Q: What does r2SCAN+rVV10 give for the band of the Ge-H stretch of GeH2 bonded to Ge (mixed with the antisymmetric Ge-H stretch of GeH2 bonded to two Ge; the higher in wavenumber of 2 such; one mode per cell) at the reacting site after the step Ge2H6(g) → Ge2H5* + H* (at the two atoms of one dimer (bare Si and bare Ge)) on clean Si(001)-2×1 (2.4 nm² cell) (remark: not checked against measurements; the product may have lower forms)?
A: The I_IR per cell (E ⊥ surface) is 2.3 km/mol.